Calculated properties

LAK on r²SCAN geometries predicts that a Ga atom (bonded to 4 O; 3.74 Å from the defect) at an O vacancy with one H 2.7 Å away (charge -1; as H on metal; the missing O was bonded to 1 In and 3 Zn; the metals nearest to the vacant site are In at 1.4 Å, Zn at 2.2 Å, Zn at 2.4 Å, Zn at 3.0 Å and In at 3.2 Å) in a-InGaZnO4 (remark: such values missed their lab check; a learned potential made the glass; metals trap two of the electrons, and in HSE06 such forms are almost never as stable as charge +1; includes a lasting rearrangement of the glass) has a ⁷¹Ga NMR quadrupolar coupling parameter C_Q of -21.5 MHz.